DFT results

[SevenNet-l3i5 (machine-learned potential)] HfAl2SrO6 [P4/mmm, #123]: elastic stiffness constant C44 = 123.3 GPa, Hill-averaged Poisson ratio = 0.246, longitudinal sound velocity vl (polycrystalline) = 7.102 km s⁻¹, transverse elastic wave velocity in the polycrystal = 4.123 km s⁻¹, Debye temperature from elastic constants = 628.1 K